{"formula": "AlScSr2S5", "sg": "Cmc2_1, #36", "case": "conduction electrons", "xc": "HSE06 + spin-orbit coupling", "Seebeck coefficient at 900 K (doping 1e+18 per cm³) [μV/K]": -595, "Seebeck coefficient at 900 K (doping 1e+19 per cm³) [μV/K]": -398, "Seebeck coefficient at 900 K (doping 1e+20 per cm³) [μV/K]": -206, "Seebeck coefficient at 900 K (doping 1e+21 per cm³) [μV/K]": -47}